O_i close to the Si(110)–SiO2 boundary, interface 2, 1.2 Å deep in Si, 2 bonded Si neighbours when charged 0, 2 when charged -2 by r²SCAN (remark: one site in one model; one charge is only metastable; its rebonding leaves an atom further out short of a bond; the same calculation in HSE06 missed its lab check) → thermodynamic transition level ε(0/-2) relative to the Si valence band maximum 2.11 eV